Computed values

sillenite Bi12O20Pb
functional: DFT (r2SCAN)
electron band mass: 5.53 m_e

La2O2Te (lanthanum oxytelluride) (space group I4/mmm)
functional: DFT (r2SCAN)
electron band mass: 1.86 m_e

monoclinic trizinc diborate
functional: DFT (r2SCAN)
electron band mass: 0.46 m_e

BiBrCu (space group R-3m)
functional: r²SCAN+rVV10
electron band mass: 0.06 m_e